Relaxed structures from a DFT study of an N vacancy near the interface of Si3N4 on the polar faces of Al0.25Ga0.75N

They can include metastable forms and reference structures, such as a clean host or a free molecule. Learned potentials proposed many of the starting structures, and made any amorphous part.

A periodic cell (Al20Ga55H21N145Si50, charge +1), relaxed in r2SCAN:
291
Lattice="11.4786 0 0 -0.4415 11.4701 0 -0.3003 -0.2072 23.7841" pbc="T T T"
H 7.235 10.318 0.025
N 10.225 1.141 0.517
N 0.005 6.548 0.577
N 9.164 4.353 0.684
N 6.996 1.941 0.789
N 6.098 5.007 0.781
N 2.123 8.842 0.838
N 10.567 9.627 0.823
N 4.349 11.014 0.809
N 3.817 2.647 0.905
N 0.738 3.445 0.89
N 3.094 5.751 0.934
N 8.302 7.331 0.919
N 5.242 7.997 0.898
N 1.651 0.359 0.958
N 7.475 10.385 1.005
Ga 8.749 2.45 1.249
Ga 10.13 7.813 1.342
Al 9.257 10.92 1.318
Al 0.417 1.61 1.398
Ga 5.691 3.156 1.392
Ga 10.934 4.805 1.423
Ga 7.838 5.537 1.448
Al 4.756 6.229 1.447
Ga 1.778 6.99 1.365
Al 0.84 10.134 1.414
Ga 6.562 0.248 1.458
Ga 3.371 0.824 1.467
Ga 2.569 4.05 1.475
Ga 6.986 8.596 1.528
Ga 3.901 9.273 1.497
N 9.226 10.913 3.231
N 0.363 1.721 3.295
N 8.79 2.495 3.253
N 10.957 4.815 3.325
N 10.096 7.819 3.295
N 0.859 10.046 3.323
N 6.532 0.19 3.389
N 3.492 0.923 3.401
N 5.663 3.305 3.352
N 2.57 4.037 3.415
N 7.823 5.527 3.368
N 4.816 6.309 3.365
N 1.729 7.085 3.361
N 6.942 8.593 3.438
N 3.892 9.293 3.417
Ga 1.685 0.415 3.924
Ga 10.092 1.222 3.935
Ga 6.997 2.005 3.928
Al 3.037 5.81 3.919
Ga 10.544 9.627 3.918
Ga 3.904 2.735 3.975
Ga 0.801 3.494 3.967
Ga 9.193 4.267 3.953
Al 6.083 5.041 3.963
Ga -0.038 6.585 3.982
Ga 8.323 7.323 3.964
Al 5.213 8.058 4.002
Al 2.133 8.829 3.985
Ga 7.457 10.411 3.96
Ga 4.347 11.117 4.029
N 6.102 5.051 5.849
N 2.994 5.848 5.84
N 1.689 0.467 5.888
N 10.089 1.24 5.881
N 6.983 1.972 5.895
N 3.893 2.76 5.916
N 0.769 3.552 5.915
N 9.242 4.308 5.898
N -0.039 6.56 5.933
N 8.324 7.362 5.898
N 5.188 8.133 5.88
N 2.159 8.852 5.886
N 10.53 9.658 5.865
N 7.419 10.46 5.909
N 4.366 11.133 5.975
Al 6.543 0.227 6.501
Ga 3.452 0.977 6.534
Ga 0.376 1.752 6.536
Ga 8.756 2.511 6.498
Ga 5.661 3.273 6.519
Ga 2.564 4.057 6.503
Al 10.972 4.805 6.507
Ga 7.865 5.565 6.487
Ga 4.769 6.326 6.496
Al 1.713 7.096 6.47
Ga 10.1 7.88 6.495
Ga 6.973 8.65 6.479
Al 3.89 9.372 6.496
Ga 0.826 10.153 6.519
Ga 9.209 10.932 6.51
N 6.53 0.258 8.402
N 8.75 2.539 8.438
N 10.973 4.809 8.403
N 7.818 5.586 8.429
N 1.712 7.113 8.36
N 10.084 7.94 8.433
N 6.942 8.659 8.426
N 3.919 9.361 8.386
N 3.422 1.045 8.494
N 0.407 1.749 8.503
N 5.62 3.327 8.479
N 2.604 4.037 8.464
N 4.821 6.349 8.455
N 0.837 10.23 8.49
N 9.211 10.966 8.456
Ga 9.184 4.341 9.023
Al 6.096 5.074 9.037
Ga -0.071 6.626 8.965
Ga 8.306 7.392 8.989
Al 5.218 8.122 8.986
Ga 2.143 8.888 9.038
Ga 7.429 10.456 9.013
Ga 4.303 11.179 9.008
Al 1.711 0.511 9.106
Ga 10.085 1.285 9.084
Ga 6.973 2.046 9.052
Al 3.89 2.798 9.085
Ga 0.84 3.56 9.117
Ga 3.023 5.837 9.057
Ga 10.539 9.723 9.117
N 6.109 5.076 10.937
N -0.077 6.68 10.878
N 8.325 7.442 10.916
N 5.216 8.149 10.88
N 1.683 0.555 11.014
N 10.073 1.379 11.036
N 7.026 2.056 11.018
N 3.891 2.831 10.993
N 9.164 4.363 10.96
N 2.969 5.893 11.008
N 2.163 8.859 11.005
N 7.441 10.49 10.967
N 4.264 11.119 10.953
N 0.825 3.576 11.129
N 10.526 9.801 11.118
Ga 6.47 0.25 11.483
Ga 10.942 4.915 11.502
Al 1.622 7.102 11.513
Ga 6.981 8.687 11.453
Al 3.919 9.345 11.491
Al 0.361 1.791 11.628
Al 8.76 2.63 11.585
Ga 5.659 3.302 11.6
Ga 7.84 5.686 11.568
Ga 4.773 6.354 11.552
Ga 10.09 7.96 11.57
Ga 3.472 1.028 11.667
Ga 0.887 10.226 11.672
Ga 9.15 11.099 11.681
Ga 2.617 4.13 11.809
H 3.794 1.147 13.238
H 0.283 1.608 13.217
N 6.295 0.079 13.347
N 8.817 2.972 13.419
N 10.727 5.242 13.429
N 1.307 7.201 13.354
N 7.017 8.702 13.45
N 3.99 8.845 13.444
N 8.028 5.91 13.499
N 5.038 6.27 13.452
N 9.992 7.899 13.481
N 1.429 10.034 13.542
N 9.027 -0.039 13.706
N 5.639 3.229 13.693
N 3.03 4.386 13.697
H 6.624 3.47 13.871
H -0.073 4.586 13.853
Si 9.063 4.632 13.938
Si 2.215 8.534 13.878
H 4.123 9.77 13.884
Si 8.408 7.542 14.036
Si 7.047 10.506 14.02
Si -0.243 6.872 14.073
Si 5.404 7.785 14.136
Si 4.635 4.779 14.23
Si 5.749 1.409 14.35
H 0.603 2.813 14.313
H 9.359 11.005 14.274
Si 8.808 1.669 14.57
Si 0.857 10.737 14.943
N 0.634 3.554 15.027
Si 2.261 4.09 15.2
N 7.248 1.559 15.336
N 1.643 0.867 15.399
N 10.675 10.781 15.473
N 9.218 4.405 15.6
N 4.86 0.654 15.692
N 10.157 1.897 15.694
N 5.665 7.798 15.747
N 8.466 7.932 15.722
N 6.849 10.334 15.706
N 3.358 2.9 15.851
N -0.302 6.851 15.871
Si 10.643 3.532 15.976
N 4.749 5.027 15.998
Si -0.022 0.899 16.141
Si 3.191 1.262 16.134
Si 2.133 8.575 16.114
H 9.081 5.19 16.224
N 2.129 5.506 16.294
Si 6.963 8.677 16.298
Si 6.599 0.304 16.371
N 1.292 9.909 16.509
Si 9.803 7.601 16.748
Si 3.711 6.229 16.78
Si 4.45 3.57 16.981
N 3.325 7.976 17.014
Si 0.586 5.777 17.06
Si -0.324 10.216 17.058
H 6.554 2.636 17.151
N -0.37 4.221 17.447
H 6.771 6.084 17.633
N 5.684 2.554 17.677
N -0.016 0.324 17.831
N 2.829 1.205 17.814
N 10.397 8.914 17.755
N 9.361 6.421 17.921
N 7.15 0.355 18.036
N 7.23 8.942 17.962
H 2.428 0.346 18.16
N 3.383 3.899 18.279
N 4.142 6.354 18.447
N 0.591 6.688 18.541
H 8.745 1.985 18.645
Si 7.856 5.987 18.621
Si 3.673 7.966 18.72
Si 7.572 10.472 18.725
Si 10 3.841 18.845
Si 2.668 2.51 18.906
Si 6.012 1.322 18.992
N 9.694 2.157 18.965
N 8.263 4.392 19.146
Si 10.523 6.427 19.223
Si 10.511 0.68 19.292
N 9.172 10.665 19.342
Si 3.87 5.055 19.446
Si 6.589 8.302 19.433
Si 10.222 9.229 19.477
N 2.284 8.437 19.629
N 4.927 8.573 19.619
N 5.062 0.019 19.734
N 1.192 2.775 19.831
N 10.822 4.868 19.935
Si 1.537 6.951 20.043
N 7.391 6.922 20.051
N 9.881 7.711 20.15
N 3.737 2.206 20.197
N 5.375 4.554 20.151
N 6.854 9.893 20.176
N 6.523 2.286 20.341
Si 7.067 3.949 20.299
N 2.342 5.423 20.256
N 2.18 0.153 20.397
Si 0.936 4.377 20.516
N 0.084 9.722 20.483
Si 1.83 9.879 20.548
Si 5.011 10.007 20.593
Si 3.796 0.583 20.735
Si 5 3.024 20.861
Si 1.168 1.426 20.985
H -0.278 10.563 20.959
N 11.04 0.805 21.066
Si 8.664 7.337 21.304
H 0.178 8.103 21.464
N 3.325 9.974 21.521
N 0.642 7.197 21.553
Si 7.4 10.09 21.804
N 7.324 4.268 22.029
N 8.448 0.249 22.058
N 0.631 4.679 22.223
N 9.476 5.96 22.217
N 8.257 8.697 22.204
N 5.67 10.207 22.251
H 7.628 0.787 22.358
N 4.134 0.897 22.398
Si 9.854 1.179 22.42
N 10.076 2.931 22.408
N 4.57 3.51 22.432
H 5.418 6.079 22.366
N 1.672 2.199 22.453
Si -0.257 6.108 22.572
Si 8.926 4.322 22.694
Si 5.758 4.714 22.815
Si 4.172 10.805 22.863
Si 3.411 2.33 22.977
Si 0.332 3.219 22.963
H 1.891 8.61 23.602
H 10.206 9.392 23.583
H 7.962 7.278 23.691
H 4.964 7.834 23.661

A periodic cell (Al20Ga55H21N145Si50, charge -1), relaxed in r2SCAN:
291
Lattice="11.4786 0 0 -0.4415 11.4701 0 -0.3003 -0.2072 23.7841" pbc="T T T"
H 7.209 10.391 0.054
N 10.231 1.188 0.523
N -0.004 6.588 0.564
N 9.144 4.386 0.671
N 7.002 1.981 0.814
N 6.08 5.049 0.769
N 2.139 8.897 0.82
N 10.58 9.667 0.827
N 3.81 2.723 0.88
N 0.735 3.494 0.859
N 3.089 5.804 0.946
N 8.3 7.369 0.922
N 5.249 8.045 0.901
N 4.392 11.087 0.858
N 1.663 0.409 0.991
N 7.502 10.43 1.033
Ga 8.762 2.483 1.239
Ga 1.772 7.048 1.335
Ga 10.131 7.85 1.333
Al 9.275 10.963 1.322
Ga 3.398 0.884 1.433
Al 0.423 1.661 1.383
Ga 5.683 3.197 1.375
Ga 10.926 4.843 1.396
Ga 7.826 5.571 1.432
Al 4.754 6.277 1.439
Al 0.855 10.178 1.405
Ga 6.587 0.287 1.492
Ga 2.56 4.097 1.458
Ga 6.994 8.645 1.526
Ga 3.914 9.336 1.482
N 9.245 10.937 3.243
N 0.369 1.755 3.291
N 8.8 2.518 3.259
N 5.666 3.331 3.349
N 10.959 4.841 3.31
N 1.73 7.116 3.349
N 10.102 7.843 3.292
N 0.869 10.07 3.32
N 6.551 0.217 3.423
N 3.506 0.957 3.391
N 2.571 4.065 3.408
N 7.826 5.55 3.36
N 4.822 6.337 3.362
N 6.952 8.618 3.442
N 3.901 9.321 3.415
Ga 1.699 0.443 3.898
Ga 10.105 1.246 3.937
Ga 7.006 2.036 3.929
Ga 9.2 4.291 3.944
Al 3.039 5.837 3.9
Ga 10.559 9.647 3.918
Ga 3.907 2.762 3.969
Ga 0.804 3.523 3.961
Al 6.087 5.065 3.957
Ga -0.032 6.607 3.971
Ga 8.331 7.343 3.959
Al 5.221 8.084 3.996
Al 2.143 8.853 3.978
Ga 7.475 10.432 3.966
Ga 4.353 11.146 4.023
N 6.111 5.059 5.845
N 3.001 5.856 5.83
N 1.701 0.47 5.877
N 10.104 1.242 5.888
N 6.993 1.981 5.901
N 3.899 2.767 5.915
N 0.777 3.557 5.915
N 9.253 4.314 5.894
N -0.03 6.563 5.926
N 8.338 7.366 5.897
N 5.199 8.14 5.877
N 2.17 8.856 5.88
N 10.544 9.656 5.868
N 7.435 10.463 5.919
N 4.375 11.139 5.975
Al 6.554 0.229 6.5
Ga 3.46 0.979 6.537
Ga 0.395 1.75 6.538
Ga 8.77 2.515 6.499
Ga 5.669 3.279 6.516
Ga 2.572 4.064 6.503
Al 10.982 4.809 6.509
Ga 7.876 5.568 6.485
Ga 4.775 6.332 6.492
Al 1.721 7.1 6.467
Ga 10.114 7.88 6.506
Ga 6.984 8.65 6.48
Al 3.899 9.377 6.494
Ga 0.84 10.156 6.519
Ga 9.227 10.929 6.518
N 6.543 0.241 8.403
N 8.768 2.523 8.439
N 10.987 4.796 8.405
N 7.83 5.571 8.426
N 1.721 7.099 8.353
N 10.101 7.922 8.447
N 6.955 8.641 8.425
N 3.929 9.347 8.38
N 3.432 1.024 8.5
N 0.429 1.724 8.508
N 5.63 3.315 8.473
N 2.614 4.025 8.465
N 4.83 6.337 8.451
N 0.854 10.209 8.486
N 9.234 10.939 8.464
Ga 6.985 2.031 9.049
Ga 9.198 4.327 9.029
Al 6.106 5.061 9.036
Ga -0.049 6.609 8.993
Ga 8.318 7.374 9.001
Al 5.227 8.111 8.988
Ga 7.446 10.436 9.017
Ga 4.315 11.155 9.023
Al 1.728 0.473 9.132
Ga 10.103 1.261 9.084
Al 3.9 2.78 9.085
Ga 0.849 3.538 9.123
Ga 3.028 5.83 9.066
Ga 2.156 8.867 9.057
Ga 10.57 9.701 9.148
N 6.124 5.049 10.93
N -0.053 6.644 10.908
N 8.333 7.405 10.925
N 5.225 8.125 10.873
N 1.701 0.479 11.042
N 10.09 1.33 11.028
N 7.039 2.03 11.008
N 3.905 2.797 10.984
N 9.181 4.33 10.959
N 2.975 5.87 11.011
N 2.181 8.81 11
N 7.463 10.454 10.966
N 4.282 11.076 10.965
N 0.829 3.525 11.126
N 10.569 9.757 11.15
Ga 6.491 0.219 11.482
Ga 10.958 4.877 11.531
Ga 4.786 6.332 11.548
Ga 6.986 8.653 11.465
Al 3.918 9.298 11.54
Al 0.38 1.729 11.634
Al 8.783 2.587 11.573
Ga 5.67 3.277 11.598
Ga 7.854 5.646 11.587
Al 1.639 7.081 11.588
Ga 10.1 7.919 11.596
Ga 3.486 0.989 11.68
Ga 9.181 11.045 11.684
Ga 2.618 4.095 11.791
Ga 0.949 10.138 11.796
H 3.763 1.11 13.235
H 0.3 1.503 13.211
N 6.362 0.083 13.344
N 8.879 2.891 13.395
N 5.055 6.243 13.435
N 1.318 7.142 13.432
N 4.035 8.763 13.447
N 10.737 5.192 13.451
N 8.041 5.836 13.518
N 9.974 7.848 13.49
N 7.019 8.66 13.452
N 1.619 9.855 13.625
N 5.654 3.223 13.683
N 2.99 4.363 13.657
N 8.646 11.332 13.71
H 6.623 3.518 13.862
H -0.066 4.531 13.881
Si 9.09 4.551 13.947
H 4.114 9.683 13.906
Si 8.391 7.49 14.05
Si 7.067 10.463 14.036
Si -0.252 6.839 14.119
Si 2.337 8.325 14.131
Si 4.582 4.774 14.209
Si 5.399 7.761 14.15
H 9.41 10.871 14.232
H 0.568 2.66 14.292
Si 5.844 1.431 14.352
Si 8.887 1.592 14.561
N 0.612 3.412 14.99
Si 1.335 10.599 15.094
Si 2.203 4.022 15.16
N 7.329 1.547 15.325
N 1.802 0.807 15.405
N 10.26 1.707 15.637
N 9.212 4.237 15.596
N -0.334 10.508 15.641
N 4.937 0.707 15.678
N 8.377 7.906 15.718
N 6.865 10.341 15.721
N 3.392 2.93 15.795
N 2.732 7.896 15.777
N 5.571 7.864 15.77
N 4.599 5.137 15.93
N -0.439 6.793 15.87
Si 10.656 3.375 15.987
Si 0.131 0.736 16.117
Si 3.291 1.306 16.137
H 9.096 5.015 16.237
N 1.941 5.369 16.237
Si 6.899 8.681 16.321
Si 6.617 0.329 16.367
Si 3.384 6.367 16.463
Si 9.731 7.607 16.725
Si 2.609 9.339 16.808
Si 4.399 3.685 16.946
Si 0.476 5.762 17.037
H 6.522 2.718 17.16
Si -0.228 10.186 17.319
N 11.041 4.169 17.441
N 5.627 2.659 17.644
H 6.693 6.148 17.672
N 10.194 8.945 17.723
N -0.1 0.383 17.837
N 2.881 1.296 17.794
N 9.305 6.42 17.903
N 1.347 9.916 17.902
N 7.037 0.406 18.035
N 7.108 8.964 17.991
H 2.518 0.417 18.13
N 3.759 6.651 18.143
N 3.333 3.987 18.247
N 0.54 6.739 18.51
Si 7.812 6.03 18.628
Si 3.634 8.278 18.72
Si 7.417 10.524 18.728
Si 9.934 3.868 18.83
Si 2.678 2.568 18.913
Si 5.878 1.387 18.987
N 9.594 2.199 18.992
N 8.204 4.439 19.147
H 8.608 2.101 19.21
Si 10.481 6.465 19.198
Si 10.417 0.714 19.258
Si 3.762 5.289 19.253
N 9.008 10.745 19.29
Si 9.937 9.241 19.401
Si 6.532 8.31 19.493
Si 1.4 9.976 19.663
N 5.059 0.031 19.75
N 1.18 2.827 19.806
N 2.293 8.492 19.808
N 4.896 8.489 19.805
N 10.778 4.905 19.907
N 5.262 4.705 20.022
Si 1.502 7.033 20.044
N 7.35 6.931 20.082
N 9.793 7.713 20.128
N 3.693 2.154 20.202
N 2.301 5.51 20.207
N -0.174 9.793 20.237
N 6.822 9.898 20.219
N 2.113 0.127 20.31
N 6.414 2.413 20.301
Si 6.963 4.054 20.26
Si 0.912 4.432 20.462
Si 5.01 10.026 20.709
Si 3.747 0.41 20.819
Si 4.863 3.156 20.765
Si 1.155 1.435 20.925
H -0.412 10.559 20.872
N 11.008 0.846 21.039
Si 8.633 7.343 21.314
N 0.564 7.257 21.536
H 0.154 8.189 21.458
N 3.498 10.182 21.578
Si 7.441 10.125 21.824
N 8.474 0.302 22.039
N 7.266 4.336 22.006
N 0.617 4.731 22.184
N 9.443 5.979 22.226
N 8.303 8.726 22.215
H 7.651 0.8 22.39
N 4.129 0.984 22.445
Si 9.868 1.23 22.384
N 1.639 2.22 22.418
N 10.051 2.98 22.399
N 4.49 3.638 22.366
H 5.399 6.161 22.372
N 5.807 10.276 22.386
Si -0.289 6.15 22.544
Si 8.882 4.354 22.668
Si 5.714 4.78 22.794
Si 3.39 2.403 22.935
Si 0.323 3.263 22.919
Si 4.284 10.919 22.901
H 1.917 8.705 23.582
H 10.209 9.428 23.587
H 7.965 7.326 23.694
H 4.973 7.893 23.664

A periodic cell (Al20Ga55H21N145Si50, net moment 1 μB), relaxed in r2SCAN:
291
Lattice="11.4786 0 0 -0.4415 11.4701 0 -0.3003 -0.2072 23.7841" pbc="T T T"
H 7.233 10.363 0.044
N 10.227 1.177 0.513
N -0.007 6.578 0.571
N 9.142 4.377 0.672
N 6.998 1.963 0.797
N 6.079 5.029 0.774
N 2.133 8.879 0.826
N 10.575 9.654 0.826
N 3.812 2.694 0.868
N 0.735 3.482 0.859
N 3.089 5.788 0.935
N 8.298 7.355 0.925
N 5.247 8.029 0.902
N 4.38 11.066 0.854
N 1.659 0.393 0.971
N 7.495 10.415 1.024
Ga 8.754 2.474 1.243
Ga 1.771 7.026 1.35
Ga 10.129 7.839 1.344
Al 9.273 10.951 1.323
Al 0.421 1.647 1.382
Ga 5.683 3.177 1.383
Ga 10.924 4.83 1.404
Ga 7.824 5.557 1.443
Al 4.751 6.259 1.446
Al 0.85 10.165 1.41
Ga 6.59 0.276 1.497
Ga 3.381 0.871 1.452
Ga 2.564 4.081 1.458
Ga 6.992 8.628 1.533
Ga 3.907 9.31 1.493
N 9.24 10.927 3.239
N 0.368 1.741 3.287
N 8.796 2.507 3.255
N 5.665 3.317 3.349
N 10.958 4.829 3.313
N 10.1 7.833 3.296
N 0.867 10.061 3.32
N 6.548 0.205 3.419
N 3.502 0.944 3.395
N 2.572 4.051 3.404
N 7.824 5.539 3.364
N 4.819 6.324 3.364
N 1.73 7.102 3.353
N 6.949 8.607 3.444
N 3.899 9.309 3.417
Ga 1.694 0.432 3.913
Ga 10.103 1.236 3.939
Ga 7.005 2.024 3.938
Ga 9.198 4.279 3.95
Al 3.038 5.824 3.911
Ga 10.556 9.638 3.923
Ga 3.906 2.751 3.977
Ga 0.805 3.51 3.964
Al 6.085 5.053 3.962
Ga -0.035 6.595 3.978
Ga 8.329 7.333 3.967
Al 5.219 8.072 4.003
Al 2.139 8.842 3.984
Ga 7.473 10.421 3.973
Ga 4.351 11.134 4.031
N 6.11 5.05 5.847
N 3 5.846 5.835
N 1.7 0.463 5.883
N 10.103 1.235 5.887
N 6.993 1.972 5.903
N 3.899 2.758 5.918
N 0.777 3.549 5.915
N 9.252 4.305 5.896
N -0.031 6.555 5.929
N 8.337 7.358 5.901
N 5.198 8.132 5.88
N 2.168 8.849 5.883
N 10.543 9.65 5.87
N 7.434 10.456 5.92
N 4.374 11.132 5.977
Al 6.554 0.222 6.507
Ga 3.46 0.972 6.544
Ga 0.393 1.744 6.544
Ga 8.77 2.507 6.503
Ga 5.669 3.271 6.522
Ga 2.571 4.056 6.509
Al 10.982 4.801 6.513
Ga 7.875 5.56 6.49
Ga 4.774 6.324 6.497
Al 1.72 7.093 6.472
Ga 10.114 7.873 6.51
Ga 6.984 8.643 6.485
Al 3.898 9.369 6.499
Ga 0.839 10.148 6.526
Ga 9.226 10.923 6.522
N 6.544 0.237 8.407
N 8.768 2.519 8.442
N 10.988 4.792 8.408
N 7.831 5.567 8.428
N 1.721 7.095 8.357
N 10.102 7.918 8.45
N 6.956 8.637 8.429
N 3.929 9.343 8.384
N 3.433 1.021 8.504
N 0.43 1.72 8.512
N 5.631 3.311 8.477
N 2.614 4.021 8.469
N 4.83 6.333 8.454
N 0.854 10.206 8.491
N 9.234 10.936 8.467
Ga 9.2 4.323 9.031
Al 6.107 5.057 9.038
Ga -0.049 6.605 8.995
Ga 8.319 7.37 9.003
Al 5.228 8.107 8.99
Ga 7.447 10.432 9.02
Ga 4.316 11.151 9.025
Al 1.729 0.471 9.137
Ga 10.104 1.258 9.088
Ga 6.986 2.028 9.052
Al 3.901 2.777 9.088
Ga 0.849 3.534 9.127
Ga 3.028 5.826 9.068
Ga 2.156 8.863 9.059
Ga 10.57 9.698 9.148
N 6.125 5.049 10.932
N -0.051 6.644 10.911
N 8.335 7.405 10.928
N 5.227 8.125 10.874
N 10.093 1.331 11.033
N 7.041 2.03 11.012
N 3.906 2.798 10.988
N 9.183 4.33 10.963
N 2.977 5.869 11.013
N 2.182 8.81 11.004
N 7.465 10.453 10.97
N 4.284 11.076 10.968
N 1.706 0.482 11.05
N 0.83 3.526 11.132
N 10.571 9.757 11.152
Ga 6.492 0.218 11.48
Ga 10.96 4.878 11.532
Ga 4.788 6.333 11.546
Ga 6.987 8.652 11.462
Al 3.92 9.298 11.535
Al 0.382 1.731 11.64
Al 8.785 2.588 11.575
Ga 5.672 3.279 11.595
Ga 7.855 5.645 11.585
Al 1.641 7.08 11.586
Ga 10.102 7.92 11.595
Ga 3.493 0.991 11.682
Ga 9.184 11.046 11.681
Ga 2.619 4.096 11.79
Ga 0.95 10.14 11.789
H 3.804 1.121 13.239
H 0.301 1.509 13.219
N 6.36 0.082 13.344
N 8.883 2.897 13.399
N 5.057 6.249 13.437
N 1.322 7.144 13.434
N 4.037 8.768 13.446
N 10.74 5.199 13.456
N 8.042 5.839 13.519
N 9.977 7.854 13.493
N 7.02 8.661 13.455
N 1.621 9.861 13.626
N 5.654 3.23 13.685
N 2.991 4.37 13.659
N 8.647 11.339 13.711
H 6.624 3.522 13.864
H -0.063 4.538 13.881
Si 9.092 4.556 13.948
H 4.117 9.69 13.898
Si 8.394 7.491 14.045
Si 7.071 10.467 14.028
Si -0.248 6.845 14.118
Si 5.402 7.767 14.147
Si 2.341 8.332 14.12
Si 4.586 4.78 14.206
H 9.411 10.877 14.231
Si 5.835 1.435 14.338
H 0.569 2.672 14.295
Si 8.887 1.598 14.559
N 0.616 3.417 15
Si 1.329 10.61 15.085
Si 2.204 4.034 15.159
N 7.323 1.553 15.318
N 1.804 0.814 15.406
N 10.257 1.719 15.646
N 9.214 4.249 15.601
N -0.338 10.521 15.638
N 4.935 0.711 15.68
N 8.377 7.903 15.717
N 6.869 10.343 15.716
N 3.393 2.942 15.8
N 2.733 7.909 15.775
N 5.563 7.873 15.773
N 4.604 5.149 15.932
N -0.428 6.81 15.877
Si 10.658 3.39 15.991
Si 0.133 0.752 16.113
Si 3.294 1.317 16.132
H 9.098 5.031 16.235
N 1.948 5.384 16.241
Si 6.617 0.33 16.349
Si 6.902 8.683 16.309
Si 3.392 6.38 16.457
Si 9.731 7.613 16.721
Si 2.596 9.344 16.795
Si 4.401 3.702 16.941
Si 0.486 5.782 17.04
H 6.507 2.707 17.107
Si -0.24 10.194 17.309
N 11.05 4.191 17.444
N 5.634 2.676 17.634
H 6.707 6.157 17.665
N 10.188 8.954 17.724
N -0.089 0.39 17.84
N 2.875 1.309 17.792
N 9.319 6.435 17.913
N 1.334 9.895 17.906
N 7.042 0.415 18.019
N 7.121 8.973 17.981
H 2.484 0.437 18.116
N 3.749 6.67 18.146
N 3.336 4.004 18.248
N 0.559 6.773 18.532
Si 7.823 6.035 18.625
Si 3.642 8.3 18.698
Si 7.43 10.536 18.702
Si 9.945 3.887 18.829
Si 2.665 2.591 18.898
Si 5.903 1.414 18.957
N 9.605 2.216 18.987
H 8.617 2.121 19.197
N 8.213 4.449 19.152
Si 10.49 6.488 19.209
Si 10.418 0.729 19.253
Si 3.764 5.305 19.256
N 9.009 10.76 19.286
Si 9.932 9.254 19.401
Si 6.548 8.314 19.474
N 5.061 0.049 19.721
Si 1.376 10.005 19.65
N 1.176 2.843 19.806
N 4.907 8.505 19.78
N 10.789 4.928 19.908
N 2.317 8.546 19.859
N 5.263 4.716 20.022
N 7.352 6.939 20.077
Si 1.508 7.05 20.067
N 9.793 7.732 20.142
N 3.683 2.176 20.191
N 2.311 5.53 20.222
N -0.181 9.806 20.242
N 6.823 9.919 20.197
N 2.107 0.142 20.304
N 6.413 2.423 20.288
Si 6.972 4.065 20.262
Si 0.914 4.448 20.47
Si 5.043 10.043 20.639
Si 3.741 0.47 20.751
Si 4.867 3.168 20.753
Si 1.139 1.453 20.924
H -0.425 10.571 20.88
N 11.001 0.849 21.038
Si 8.626 7.35 21.318
H 0.144 8.197 21.472
N 3.494 10.178 21.511
N 0.569 7.272 21.553
Si 7.433 10.145 21.807
N 8.455 0.314 22.04
N 7.268 4.335 22.007
N 0.618 4.735 22.189
N 9.441 5.987 22.227
N 8.274 8.742 22.205
N 5.76 10.278 22.335
H 7.64 0.814 22.41
N 4.125 0.944 22.404
Si 9.861 1.232 22.394
N 1.642 2.219 22.412
N 10.054 2.982 22.396
N 4.501 3.6 22.364
H 5.376 6.132 22.375
Si -0.289 6.152 22.557
Si 8.883 4.356 22.674
Si 5.714 4.759 22.806
Si 3.385 2.378 22.929
Si 0.322 3.265 22.923
Si 4.273 10.905 22.923
H 1.894 8.664 23.588
H 10.209 9.418 23.587
H 7.96 7.296 23.697
H 4.972 7.864 23.665
